Computed values

| compound | case | theory | remark | shortest In–O bond [angstrom] | largest bonded In–O distance [angstrom] | In–Cl(ads) bond length [angstrom] |
|---|---|---|---|---|---|---|
| In2O3(111) (bixbyite, hydroxylated, bridging OH: 3.4 nm⁻²) | surface In atom (bonded to 4 O, and to Cl of the adsorbate; 1.6 Å below the adsorbate-free surface's top heavy atom) beside reacted HfCl4 (split into Cl3Hf (on In and O) and Cl (on In)), coverage 0.56 per nm² | r2SCAN+rVV10 | other products may be lower | 2.10 | 2.31 | 2.44 |